Simulation summary

## Sr2NiPtN [P4/mmm]
r²SCAN results
mean Bader charge on strontium atoms: 1.39 e
mean Bader charge on nickel atoms: 0.13 e
mean Bader charge on platinum atoms: -1.46 e
mean Bader charge on nitrogen atoms: -1.46 e

## MoNi₂B₄ [No. 71]
r²SCAN results
bulk modulus B_0: 294 GPa

## BaCa2Zn2Si2 [R-3m]
r²SCAN results
absorptive part ε_2 of the interband dielectric function averaged from 800 to 2500 nm: 12

## LiTl2SbO6 [R3]
r²SCAN results
mean Li Bader volume: 3.3 Å^3
mean Tl Bader volume: 16.1 Å^3
mean Sb Bader volume: 9.0 Å^3
mean O Bader volume: 13.4 Å^3

## HgTe [No. 62]
r²SCAN+rVV10 results
conduction-band effective mass: 0.16 mₑ
lab value: HgTe (phase not stated): electron mass = 0.03 m_e (weighted average over directions)

## Eu₃FeO₆ [No. 36]
HSE06 results
calculated smallest direct band-gap energy E_g,dir: 3.22 eV

## LaAuSb [No. 194]
r²SCAN+rVV10 results
5s-projected electron count per Sb site in the occupied bands: 1.6
E_F-referenced center of mass of the occupied Sb 5s partial DOS: -9.96 eV
5p-projected electron count per Sb site in the occupied bands: 3.7
E_F-referenced center of mass of the occupied Sb 5p partial DOS: -3.09 eV

## NH₄LiBeF₄ [No. 33]
r²SCAN results
2p-projected electron count per N site in the occupied bands: 4.2
normalized first moment of the occupied N 2p projected density of states about the VBM: -5.36 eV
1s-projected electron count per H site in the occupied bands: 0.4
normalized first moment of the occupied H 1s projected density of states about the VBM: -5.38 eV
2p-projected electron count per F site in the occupied bands: 5.7
normalized first moment of the occupied F 2p projected density of states about the VBM: -1.27 eV

## Li₂FeF₆ [No. 136]
HSE06 results
calculated smallest direct band-gap energy E_g,dir: 2.43 eV

## K₂Cr₂HAsO₁₀ [No. 145]
r²SCAN results
heat of formation: -1.76 eV atom⁻¹

## Ta₂VMo₃ [No. 123]
r²SCAN results
N(E_F) with SOC: 0.62 per eV per atom

## Ag₄In₅ [No. 12]
r²SCAN results
plasma frequency: 6.46 eV
√⟨v_F²⟩: 10.4 ×10⁵ m/s
bulk resistivity × electron mean free path: 13.1 ×10⁻¹⁶ Ω m²
minimum unscreened plasma frequency: 5.89 eV
largest principal value of ω_p: 7.15 eV
resistivity–mean free path product along the best axis: 10.8 ×10⁻¹⁶ Ω m²